Computed values

FePt2 in P63/mmc, (11-20) slab, 8.6-Å-thick slab by PBEsol+DMFT -> maximum PM-phase persistent d-shell moment 2.976 μ_B, largest instantaneous d-shell magnetic moment 3.090 μ_B
BaIrAs2 in Cmcm by SOGGA (remark: doubtful: it includes the strain energy of another functional's geometry) -> heat of formation -0.72 eV atom⁻¹